Simulation summary

Crystal & Space group & Case & Functional & Remark & Result \\
\hline
3C-silicon carbide & F$\bar{4}$3m & B$_{C}$, 3C polytype, charge +1, spin 1, about C3v symmetry, nucleus: C with 4 Si at 1.88 to 1.89 Å, 6.16 Å from the atom with the most spin, mean of 6 alike & r2SCAN on HSE06 geometries & the ground state is unsure; in a test radical the isotropic part was over 25% off the all-electron value & ¹³C Fermi contact term a 2.18 MHz; dipolar ¹³C hyperfine coupling constant T (A∥ = a$_{iso}$ + 2T) 1.19 MHz \\
cubic diamond (carbon) & - & B$_{C}$-V$_{C}$, charge 0, spin 1/2, about Cs symmetry, nucleus: C with 4 C at 1.50 to 1.56 Å, 1.5 Å from the atom with the most spin, mean of 2 alike & DD-PBE0 on HSE06 geometries & may be spin-contaminated & ¹³C Fermi contact term a -14.2 MHz; dipolar ¹³C hyperfine coupling constant T (A∥ = a$_{iso}$ + 2T) 1.14 MHz; atomic spin population (Voronoi partitioning) -0.002 electrons \\